## AuRhS2 (R-3m)
HISS results
B0: 122 GPa

## BaNi2Si2N (I4/mmm)
DFT-HSE06 results
B0: 123 GPa

## NaIr2 (Fd-3m)
DFT-HSE06 results
B0: 172 GPa

## gallium niobate (Cmcm)
DFT-PBEsol results
B0: 88 GPa

## Hf2N2S (I4/mmm)
DFT-HSE06 results
B0: 137 GPa

## YFe2P2 (I4/mmm)
DFT-PBEsol results
B0: 170 GPa

## LaSc2In2Ga (I4/mmm)
DFT-PBEsol results
B0: 68 GPa

## Sr2PtI (P21/m)
PET-MAD-S 1.6 (machine-learned potential) results
B0: 32 GPa